At the HSE06 level, B4PAsSb2 in Pmm2 shows a ΔH_f of 0.1 eV atom⁻¹.
According to GGA-PBEsol, MgHg₂Te₃ in Imm2, no. 44 (at 6 gigapascals) (remark: without LO-TO splitting) has a highest optical phonon frequency at Γ of 307 1/cm.
At the MACE-MPA-0 (machine-learned potential) level, Na2LaYSe4 in P2/m shows a bulk modulus B of 33 GPa.
At the HSE06+D3(BJ) level, Au₂P₂SeS₃ in Cm, no. 8 shows a theoretical VBM–CBM gap of 0.9 eV.
According to GGA-PBEsol, Y₂ScRh₃Ni₃In₃ in Imm2, no. 44 (biaxially strained by +0.5% in the (010) plane) has a theoretical VBM–CBM gap of 0.0 eV.
According to r²SCAN, Y₂CN₂O₂ in P3̄m1, no. 164 (shear strain of +4.5% between the [112̄0] and [11̄00] directions) (remark: without LO-TO splitting) has a highest optical phonon frequency at Γ of 2139 1/cm.
At the HSE06 level, Na₂PbBr₄ in Cmmm, no. 65 shows a theoretical E_g^dir of 4.274 eV.
At the GGA-PBEsol level, AgCd2GaS4 in I-42m shows a hole eff. mass (directional harmonic avg.) of 0.377 m_e, a G_Hill of 19.59 GPa, a polycrystalline Young's modulus (Hill) of 53.49 GPa, a c11 of 82.69 GPa, a c12 of 59.15 GPa and a c13 of 58.24 GPa.
According to rSCAN, GaBNSb in P3m1, no. 156 (biaxially strained by +3.6% in the (0001) plane) has a DOS within ~0.2 eV of E_F of 0.129 states/eV per atom.
At the HSE06 level, Zr₂CuAs₄ in P4̄m2, no. 115 shows a volume per atom of 18 Å³/atom.
At the PET-OMat-S (machine-learned potential) level, K₄SSe in P4/mmm, no. 123 shows a volume per atom of 37 Å³/atom.
At the r²SCAN level, rocksalt tantalum carbide in Fm3̄m, no. 225 (biaxially strained by +1.6% in the (110) plane) (remark: doubtful) shows an intrinsic resistivity at 300 K of 24 μΩ-cm. Experiment gives unstrained TaC (fcc, Fm-3m) a resistivity of 30 μΩ cm (pyrolytic deposit).